First-principles data

near-interface Si vacancy in SiO2/Si(110), 4.7 Å into the Si from interface 1, at a site bonded to 4 Si by r²SCAN (remark: one site in one model; the same calculation in HSE06 missed its lab check) → effective correlation energy U (negative for negative-U behavior), charge state -1 0.34 eV, effective correlation energy U (negative for negative-U behavior), charge state -2 0.52 eV
BH3 adsorbed on Si(111), with one H on each top Si atom, coverage 0.87 per nm², intact by r²SCAN+rVV10 → surface preparation energy (distortion to the adsorption geometry) 0.45 eV, adsorbate deformation energy 0.56 eV, interaction energy between the distorted adsorbate and distorted surface -1.84 eV, E_ads,nl (nonlocal dispersion part of the adsorption energy) -0.12 eV, zero-point vibrational energy difference upon adsorption 0.12 eV, highest adsorbate harmonic frequency 2617 cm-1
the gas-phase reaction MoH2(EtCp)2 → MoH2(EtCp) + EtCp by PBE0-D3(BJ) (remark: not checked against measurements; a ground state's spin is unsure) → reaction enthalpy at 298 K 474.7 kJ/mol, entropy change on reaction at a temperature of 298 K and a pressure of 1 bar 261 J/(mol K)
SiF4 adsorbed on freestanding graphene, coverage 0.77 per nm², intact by r²SCAN+rVV10 → surface preparation energy (distortion to the adsorption geometry) 0.00 eV, adsorbate deformation energy 0.00 eV, interaction energy between the distorted adsorbate and distorted surface -0.26 eV, E_ads,nl (nonlocal dispersion part of the adsorption energy) -0.16 eV, zero-point vibrational energy difference upon adsorption 0.01 eV, highest adsorbate harmonic frequency 1022 cm-1
AlN, native N interstitial, charge -1, atom: N with 1 N at 1.51 Å and 4 Al at 1.75 to 2.03 Å, part of the defect by HSE06 ΔSCF on r²SCAN geometries (remark: such values missed their lab check) → N 1s core-electron binding energy shift (ΔCEBE) relative to the pristine lattice -0.49 eV
a-Al2O3 (7.2 OH/nm²), reaction [C4H4N]* + MoO2Cl2 → Cl* + [C4H4N]MoO2Cl at a full inhibitor layer of pyrrole (bound by pyrrole + OH* → C4H4N* + H2O; 2.7 per nm²), 1.11 nm² cell by r²SCAN+rVV10 (remark: not checked against measurements; one patch of a glass that a learned potential made; the slab has a lower form) → ETS relative to the separated reactants 0.19 eV, activation energy from the adsorbed state 1.25 eV, overall reaction energy, separated reactants to separated products 0.30 eV
F at O's lattice site in an m-HfO2(010) stack between TiN(001) electrodes, 2.1 Å from the electrode's outer plane at interface 1, at a site bonded to 3 Hf + 1 Ti, 9.4×10¹³ per cm² by r²SCAN (remark: one site in one model; includes another atom's leaving its site; includes a wider rearrangement of the stack; only its sign was checked against measurements) → electron injection barrier shift (positive = EWF increase) -0.21 eV
fluorinated silica glass (SiOF) at 7 at.% F (simulated as Si36F8O68), reaction Si-F + H2O → Si-OH + HF of one molecule with one Si-F bond, at one 1.58 Å bond picked as typical, with the attacked Si bonded to F at 1.58, O at 1.60, O at 1.61 and O at 1.61 Å, and the leaving F to 1 Si by r²SCAN+rVV10 (remark: not checked against measurements; the glass is a bond-switching model) → reactant complex energy with respect to the isolated molecule and the empty glass -0.07 eV
hydroxylated monoclinic ZrO2 (-111) surface with a bridging OH density of 4.5 nm⁻², reaction O-H* + MoO2Cl2 → O-MoO2Cl* + HCl at a full inhibitor layer of acetylacetone (enol) (bound by Hacac + OH* → C5H7O2* + H2O; 3.0 per nm²), less one molecule per cell,, 1.33 nm² cell, gas at 10 Pa by transition-state theory on ωB97M-V//r²SCAN+rVV10 (remark: not checked against measurements; from a constrained structure, not a true saddle; the reference layer relaxed to a lower form; with estimated vibrations) → log10 of the fraction of impinging molecules that react at 400 °C 0.0
CH3O adsorbate layer on the Si termination of ZrSi2(021) (axis convention c < a < b), 0.92 nm² cell by optB88-vdW//rev-vdW-DF2 (remark: not checked against measurements; the surface itself rearranges) → adlayer energy of formation normalized per adsorbate, 6.6 adsorbates per nm², reference gases CH4, H2O and H2 -0.26 eV, adlayer energy of formation normalized per adsorbate, 7.6 adsorbates per nm², reference gases CH4, H2O and H2 -0.20 eV, adlayer energy of formation normalized per adsorbate, 8.7 adsorbates per nm², reference gases CH4, H2O and H2 -0.13 eV, adlayer energy of formation normalized per adsorbate, 9.8 adsorbates per nm², reference gases CH4, H2O and H2 -0.05 eV, adlayer energy of formation normalized per adsorbate, 10.9 adsorbates per nm², reference gases CH4, H2O and H2 0.11 eV
Ag–Cd pair (neutral atoms, isolated), lowest electronic state found, head-on collision, by centre-of-mass energy by scalar-relativistic PBE0 (remark: not checked against measurements) → r_min at 1 eV 2.156 angstrom, r_min at 3 eV 1.988 angstrom, r_min at 10 eV 1.749 angstrom, r_min at 30 eV 1.506 angstrom, r_min at 100 eV 1.224 angstrom, r_min at 300 eV 0.960 angstrom
gas-phase reaction Al(EtCp) → AlH + cyclo[C(CHCH3)CHCHCHCH] by r²SCAN-D4//PBE0-D3(BJ) (remark: not checked against measurements) → reaction enthalpy at 298 K 297.2 kJ/mol
Si44N62H26 supercell representing amorphous SiN:H with 20 at% H, reaction Si-H + HBr → Si-Br + H2 of one molecule with one Si-H bond, at one 1.48 Å bond picked for a low product, with the attacked Si bonded to 1 H and 3 N, and the leaving H to 1 Si by transition-state theory on r²SCAN+rVV10 (remark: not checked against measurements; the glass is a bond-switching model; no tunnelling or back reaction) → log10 prefactor (s⁻¹, incl. ZPE term, 25 °C) 13.1, log10(k/s⁻¹) at 400 °C, with the molecule already next to the bond 0.7, decadic logarithm of the rate in s⁻¹, normalised per bond, with the dissolved molecules in equilibrium with 1 bar of gas at 400 °C -1.2, log10 prefactor (s⁻¹, incl. ZPE term, 400 °C) 12.9, log10(k/s⁻¹) at 900 °C, with the molecule already next to the bond 5.9, decadic logarithm of the rate in s⁻¹, normalised per bond, with the dissolved molecules in equilibrium with 1 bar of gas at 900 °C 1.9
amorphous multicomponent oxide with In, Ga and Zn cations in a mole ratio of 1:3:2, Ga atom (bonded to 4 O; 3.56 Å from the defect) at an O vacancy (charge 0; the missing O was bonded to 1 In, 1 Ga and 1 Zn; nearest metals Zn at 1.7 Å, In at 2.0 Å, Ga at 2.6 Å, Zn at 3.2 Å and Ga at 3.6 Å) by HSE06 on r²SCAN geometries (remark: such values missed their lab check; a learned potential made the glass) → ⁷¹Ga QCC (C_Q) 15.9 MHz
gaseous ReMe⁺, sextet, cation of: methylrhenium by r²SCAN-D4//ωB97X-D3(BJ) → ΔE_elec (doublet − sextet) 0.37 eV
MgCl2(10-14), reaction Mg(Me2amd)* + Cl* + H(Me2amd)(g) → Mg(Me2amd)2* + HCl(g) (Me2amd = N,N'-dimethylacetamidinate) at a top Mg atom (originally bonded to 5 Cl), 1.56 nm² cell by r²SCAN+rVV10 (remark: not checked against measurements) → reaction energy of the ligand's uptake 0.49 eV
α-cristobalite SiO2(101) with 4.9 single Si-OH groups per nm², reaction O-H* + Ni(acac)2 → O-Ni(acac)* + Hacac (first ligand exchange), 1.63 nm² cell by transition-state theory on rev-vdW-DF2//r²SCAN+rVV10 (remark: r2SCAN+rVV10 missed its lab check on barriers; a spin crossing wasn't calculated; its electronic state is in doubt; the products lie above the transition state) → log10 k_ads→TS (k in s⁻¹) at 100 °C -2.4, log10 k_ads→TS (k in s⁻¹) at 200 °C 0.8, log10 k_ads→TS (k in s⁻¹) at 300 °C 2.9, log10 k_ads→TS (k in s⁻¹) at 400 °C 4.4
zinc-blende AlAs [F-43m], interstitial W by HSE06 → nearest-neighbour W–Al distance, charge state +3 2.68 angstrom, nearest-neighbour W–Al distance, charge state +2 2.56 angstrom, nearest-neighbour W–Al distance, charge state +1 2.54 angstrom, nearest-neighbour W–Al distance, charge state 0 2.53 angstrom
amorphous multicomponent oxide with In, Ga and Zn cations in a mole ratio of 1:1:2, O atom (bonded to 1 In, 1 Ga and 1 Zn; to 2 In, 1 Ga and 1 Zn without the defect; 2.19 Å from the defect) at an O vacancy (charge +2; the missing O was bonded to 1 In, 1 Ga and 2 Zn; nearest metals Zn at 1.7 Å, In at 2.3 Å, Ga at 2.5 Å, Zn at 3.1 Å and Zn at 3.3 Å) by HSE06 on r²SCAN geometries (remark: such values missed their lab check; a learned potential made the glass; includes a lasting rearrangement of the glass) → ¹⁷O quadrupole coupling constant (C_Q) 4.64 MHz
Si at the coincidence interface of Rh(111) with Ti-terminated TiN(111), most stable site, one solute atom per 1.00 nm², matched at 16:13 surface cells, rotated by 13.9°, TiN strained by -0.4% and -0.4% by r²SCAN (remark: an idealized interface, with no sites tried inside the TiN) → nearest Rh neighbour distance from the Si solute 2.60 angstrom, net atomic charge of the Si solute (Bader) 0.59 e, atomic magnetic moment of the Si solute, Hirshfeld partitioning 0.00 μB, Voronoi volume VV of solute Si 13.6 Å^3
gas-phase reaction WMe6 + NH3 → WMe5(NH2) + CH4 by ωB97M-V//PBE0-D3(BJ) (remark: not checked against measurements; the barrier from the reactants' complex may be much higher) → one-step activation enthalpy at 298 K relative to the separated reactants 59.4 kJ/mol, ΔG^‡ at 298 K, 1 bar for one step, referenced to isolated reactants 110 kJ/mol, ΔG^‡ at 500 K, 1 bar for one step, referenced to isolated reactants 143 kJ/mol, ΔG^‡ at 700 K, 1 bar for one step, referenced to isolated reactants 176 kJ/mol
bare amorphous InGaZnO4, N atom (bonded to 2 C and Ti, and to Zn of the surface) of intact adsorbed Ti(NMe2)4, coverage 0.86 per nm² by r²SCAN ΔSCF on r²SCAN+rVV10 geometries (remark: its lab check passed, but had no case like this; one small patch, and a learned potential made the glass; at best metastable, as a reacted form is lower) → N 1s binding energy (referenced to the vacuum level of the adsorbate-free surface, calibrated to one measured line) 404.26 eV
disordered RuO2 layer on Ru(0001), with 3.8 OH per nm² (a model of ruthenium's native oxide), reaction Ru(tmm)(CO)3 → Ru(CO)3* + tmm* (Ru(tmm)(CO)3 = tricarbonyl(trimethylenemethane)ruthenium), 1.57 nm² cell by rev-vdW-DF2//r²SCAN+rVV10 (remark: r2SCAN+rVV10 missed its lab check on barriers; includes a change of the surface's moments; its electronic state is in doubt; one patch of a glass that a learned potential made; the adsorbed molecule has a nearly broken bond) → activation energy from the adsorbed state 1.76 eV
gaseous GeMe3Et, name: ethyltrimethylgermane by ωB97X-D3(BJ) → ZPE 4.788 eV